Simulation summary

PET-OMat-S (machine-learned potential) run on CsRb3K2As2 [P3m1, #156], Ba incorporated on the Cs sublattice (Ba_Cs), sublattice concentration 1/4 finished: energy of substitution = -0.62 eV
r2SCAN run on Mn5ZnGa2 [I4/mmm], (100) surface, 9.4 Å film (remark: doubtful) finished: surface energy = 1.33 J/m^2
MACE-MPA-0 (machine-learned potential) run on BaLaVO4 [Cmcm] finished: highest zone-center phonon frequency of the computed cell = 545.2 cm^-1
LDA run on HfTa2TiSe8 [Cm], sheet, 2 layers finished: density of states N(E) averaged over approximately E_F ± 0.2 eV = 0.484 states/eV per atom
PBEsol run on Zr6AlCrO2 [Amm2, #38] finished: heat of formation = -1.21 eV/atom
PBEsol run on Ti2Co3Al [Cmmm], (100) surface, 6.2 Å film finished: WF = 4.56 eV
PET-OMat-S+D3(BJ) (machine-learned potential) run on CdHgTe2 [P21/c], sheet, 2 layers finished: energy of cleavage = 0.43 J/m^2
r2SCAN run on Bi2Pd [Fm-3m, #225], neutral missing Bi atom (v_Bi), Pd-rich environment, 24 atoms per supercell (remark: doubtful) finished: ΔE_f = 0.78 eV
mTASK run on La2AsSe [R-3m, #166] finished: density of states N(E) averaged over approximately E_F ± 0.4 eV = 0.362 states/eV per atom
OFR2 run on CaPd4Ga6 [P-6m2, #187] finished: density of states N(E) averaged over approximately E_F ± 0.4 eV = 0.347 states/eV per atom
PBEsol run on Cd5HgO6 [C2/m, #12], (010) surface, 10.0 Å slab finished: surface energy = 1.35 J/m^2
r2SCAN+D3(BJ) run on Ra2LuMoO6 [Fm-3m] finished: volume per atom = 14.7 A^3/atom